Simulation summary

clean (10-10) facet of GaN, ordered monolayer of the amine C8H19N (R-NH2 → RNH2*, R = octyl), 2.43 molecules per nm², 2 per cell
functional: r2SCAN+rVV10 on rev-vdW-DF2 geometries
remark: not checked against measurements; protons moved, so the layer isn't quite the equation's product
average reaction energy per adsorbate (uncoated surface and gas as reference, negative = favourable): -2.63 eV